{"formula": "Cu5Ni", "sg": "P-6m2", "xc": "GGA-PBEsol", "ρ × λ parallel to the c axis [10⁻¹⁶ Ω m²]": 11.19}
{"formula": "hexagonal lutecium", "sg": "P63/mmc", "case": "at 2 GPa", "xc": "GGA-PBEsol", "ρ × λ parallel to the c axis [10⁻¹⁶ Ω m²]": 5.673}
{"formula": "AlB2-type zirconium boride", "sg": "P6/mmm", "xc": "GGA-PBEsol", "ρ × λ parallel to the c axis [10⁻¹⁶ Ω m²]": 24.59}
{"formula": "trigonal NiPdGe", "sg": "P3m1", "xc": "GGA-PBE", "ρ × λ parallel to the c axis [10⁻¹⁶ Ω m²]": 11.62}
{"formula": "trigonal TiTaVC3", "sg": "P3m1", "xc": "GGA-PBEsol", "ρ × λ parallel to the c axis [10⁻¹⁶ Ω m²]": 12.84}
{"formula": "hexagonal AlP2", "sg": "P6/mmm", "xc": "GGA-PBE", "ρ × λ parallel to the c axis [10⁻¹⁶ Ω m²]": 8.640}
{"formula": "epsilon-ZrH2", "sg": "I4/mmm", "case": "at 8 GPa", "xc": "GGA-PBEsol", "ρ × λ parallel to the c axis [10⁻¹⁶ Ω m²]": 17.89}
{"formula": "trigonal MoRu", "sg": "P3m1", "xc": "GGA-PBE", "ρ × λ parallel to the c axis [10⁻¹⁶ Ω m²]": 14.29}
{"formula": "TaTe2", "sg": "P63/mmc", "xc": "PBE+D3(BJ)", "ρ × λ parallel to the c axis [10⁻¹⁶ Ω m²]": 42.81}
{"formula": "hcp elemental magnesium", "sg": "P63/mmc", "xc": "GGA-PBEsol", "ρ × λ parallel to the c axis [10⁻¹⁶ Ω m²]": 8.838}
{"formula": "tetragonal Ru3TaAl2", "sg": "P4/mmm", "xc": "GGA-PBE", "ρ × λ parallel to the c axis [10⁻¹⁶ Ω m²]": 13.80}
{"formula": "CaCo2Ge2", "sg": "I4/mmm", "xc": "GGA-PBEsol", "ρ × λ parallel to the c axis [10⁻¹⁶ Ω m²]": 13.22}